First-principles data

According to DFT-HSE06, KLaTe2 [R-3m] has a calculated bandgap of 2.26 eV.
At the DFT-r2SCAN level, AlNi2Y2 [No. 71] (keeping the Er2Ni2Al lattice) shows a calculated bandgap of 0.00 eV.
At the DFT-r2SCAN level, Ti2PdAgAl2 [P-6m2] shows a calculated bandgap of 0.00 eV.
At the HISS+SOC level, SrPdAu4 [F-43m] shows a calculated bandgap of 0.00 eV.
At the HSE12 level, Ca4N2HBr [No. 166] shows a calculated bandgap of 3.58 eV.
Measurements on unstrained SrNbNO2 (phase not stated) find a band gap of 1.8 eV. At the DFT-r2SCAN level, SrNbNO2 [P4mm] (on the lattice of BaNbNO2) shows a calculated bandgap of 1.80 eV.
According to HISS+SOC, InZnScLu [No. 139] has a calculated bandgap of 0.00 eV.
At the TPSS level, Mn2CaP2 [No. 164] shows a calculated bandgap of 0.00 eV.